{"compound": "In1 N2 Sc1", "space_group": "P4/mmm, tetragonal", "system": "+3% [001] uniaxial strain, lateral dimensions fixed", "method": "r²SCAN", "lowest optical phonon frequency at Γ (imaginary shown as negative) [cm^-1]": 131.3}
{"compound": "Pb2OS", "space_group": "R-3m", "method": "WC", "lowest optical phonon frequency at Γ (imaginary shown as negative) [cm^-1]": 58.59}
{"compound": "Bi1 K1 Te2", "space_group": "R-3m, rhombohedral", "system": "+1.6% equibiaxial strain in (0001)", "method": "r²SCAN", "lowest optical phonon frequency at Γ (imaginary shown as negative) [cm^-1]": 53.71, "average high-frequency dielectric constant": 10.23, "isotropically averaged refractive index n(λ → ∞)": 3.199}
{"compound": "Hf1 N2 Zr1", "space_group": "P4/mmm, tetragonal", "method": "PET-MAD-S 1.6 (machine-learned potential)", "lowest optical phonon frequency at Γ (imaginary shown as negative) [cm^-1]": 147.4}